Computed values

## Sc3AuGa3Si2 [P-62m]
WC results
formation energy: -0.7 eV/atom

## WC-type molybdenum mononitride [P-6m2]
r2SCAN results
lattice constant a: 2.862 Å
lattice constant c: 2.841 Å
density: 9.063 g/cm³
mean distance to the nearest neighbour: 2.179 Å
measured: a = 2.86, c = 2.8 Å (Bh (WC type)); MoN (hexagonal): density = 9.2 g/cm³ (298 K)